First-principles data

harmonic transition-state theory on RPBE//rev-vdW-DF2 predicts that the surface reaction Zn(C₂H₅)F_ads → ZnF_ads + C₂H₅_ads over Ru(0001) (remark: the saddle is mainly another motion than the bond's breaking) has a log10 k_fwd (s⁻¹) at 200 °C of 8.4, a log10 k_fwd (s⁻¹) at 300 °C of 9.0, a log10 k_fwd (s⁻¹) at 400 °C of 9.5, a log10 of the reverse rate coefficient in s⁻¹ per surface site at 300 °C, for unit coverages of the reacting species of 4.5 and a log₁₀ of the surface reaction probability per collision from the gas phase at 300 °C of -3.0.